Calculated properties

Crystal & Symmetry & System & Method & Remark & Substitution energy [eV] \\
\hline
In3Al2AsSb4 & Cm & Cd replacing In (site 2 of 3), 1-in-9 replacement & MACE-MPA-0 (machine-learned potential) & - & 0.11 \\
ZrFePdSi2 & I-4m2 & Na replacing Zr, 1-in-5 replacement & PET-OMAD-S (machine-learned potential) & - & 2.59 \\
ordered Cd0.5Mg0.5S & P3m1 & Ag replacing Cd, 1-in-9 replacement & SevenNet-l3i5 (machine-learned potential) & - & 1.40 \\
Sc2InN3 & P-3m1 & Cd substituting for Sc (site 1 of 2), 1 in 12 & GGA-PBE & doubtful & 6.03 \\
PbSiGe2 & P-4m2 & Sb substituting for Si, 1 in 8 & r²SCAN & doubtful: it includes the strain energy of another functional's geometry & 0.40 \\
MgCd2ZnS4 & P3m1 & Ga replacing Zn, 1-in-4 replacement & GGA-PBEsol & - & 1.10 \\
Sc2Al & P6_3/mmc & Si replacing Al, 1-in-12 replacement & GGA-PBEsol & - & -0.72 \\
HfTi3C3N & R3m & W substituting for Ti (site 2 of 3), 1 in 12 & MACE-MPA-0 (machine-learned potential) & - & 1.11 \\